DFT results

When RhGaZn3O6 in R3m, no. 160 is calculated with r2SCAN + SOC (remark: The undoped crystal's own electrons and holes change the coefficient by 10 μV/K or more up to 10¹⁸ per cm³ at 600 K and up to 10¹⁹ at 900 K, and the second set's often at heavier doping and lower temperature too. Those values, of which some even have their sign reversed, hang on the gap, and on giving electrons and holes the same relaxation time. r2SCAN usually makes a gap too narrow. HSE06 gives these bands a gap of 2.30 eV; The holes are so heavy that they may hop rather than move in bands, which the calculation assumes), the undoped Seebeck coefficient (a, 600 K) is -612 μV/K, the undoped Seebeck coefficient (a, 900 K) is -412 μV/K, the undoped Seebeck coefficient (c, 600 K) is -712 μV/K and the undoped Seebeck coefficient (c, 900 K) is -477 μV/K. We ran r2SCAN on BeSrF4 in P2_1/c, no. 14 (at 300 K) and found that its median free path (heat carriers) is 4.3 nm, its median speed (heat carriers) is 2.2 km/s and its median lifetime (heat carriers) is 1.8 ps. We ran r2SCAN on RhPdAgO4 in Imma, no. 74 (at 600 K) and found that its lattice thermal conductivity is 3.4 W/(m K), its isotopically pure lattice thermal conductivity is 3.4 W/(m K), its lattice thermal conductivity in 100 nm grains is 2.9 W/(m K), its lattice thermal diffusivity is 1.1 mm²/s, its isochoric heat capacity is 3.13 MJ/(m³ K) and its heat capacity weighted anharmonic linewidth percent of frequency is 3.1. When Fe5O8 in C2/m, no. 12 is calculated with r2SCAN+U, the highest phonon frequency is 758 cm-1, the mean phonon frequency is 364 cm-1, the Debye temperature of the mean phonon frequency is 699 K, the widest phonon gap is 18 cm-1, the zero point energy is 67.7 meV/atom and the isochoric specific heat at 298 K is 0.607 J/(g K).